Simulation summary

| formula | symmetry | case | method | strain energy [meV atom⁻¹] | stress along the uniaxial loading direction (positive for tension) [GPa] |
|---|---|---|---|---|---|
| Y7Ni2TeSe | Imm2, No. 44 | +1% uniaxial strain along [001], other dimensions held | DFT (r2SCAN) | 0.762 | 0.890 |